AlN (aluminum nitride), Ga on the Al site neighboring Si on the Al site (Ga_Al–Si_Al), charge +1 by r²SCAN → Bader partial charge q on one aluminum atom lying 3.4 Å from the defect center 2.41 e, Bader partial charge q on one nitrogen atom lying 3.4 Å from the defect center -2.41 e, Bader partial charge q on one aluminum atom lying 3.5 Å from the defect center 2.41 e, ⟨q_Bader⟩ over 4 Al atoms at 4.1 Å from the defect centre 2.41 e
α-Al2O3 in R-3c, Ca on Al's site next to La on Al's site, charge -1 by r²SCAN → Bader partial charge q on one aluminum atom lying 4.1 Å from the defect center 2.51 e